DFT-r2SCAN predicts that Nb10PbSi in #12 has an average nearest-neighbor distance at the 12-coordinate Nb site of 2.988 Å. DFT-r2SCAN gives NbAl2 in P2/m an average nearest-neighbor distance at the 12-coordinate Nb site of 2.860 Å. DFT-PBEsol predicts that WNb3Si3Ge in #6 has an average nearest-neighbor distance at the 12-coordinate Nb site of 2.852 Å.